- the reaction MoO(acac)2* → MoO(acac)* + acac* on Mo(111), acac: acetylacetonate: rev-vdW-DF2 (remark: the saddle has no imaginary mode on a rigid slab; the barrier may be far too high, as the path may not begin at the reactant's lowest pose; DFT didn't follow the whole path) Mo-O bond length in the transition state (breaking bond) 2.37 Å, net QTAIM charge on the adsorbate in the transition state -3.26 e, ΔE_ZPE‡ for the forward reaction -0.07 eV